Compound  Space group  Method  Valence-band DOS effective mass md* from HSE06 [m_e]
Ba₄P₂O  Cmce  HSE06 with spin-orbit coupling where it matters, at 300 K  1.20
anti-Ruddlesden–Popper Ca4As2O  I4/mmm  HSE06 with spin-orbit coupling where it matters, at 300 K  0.75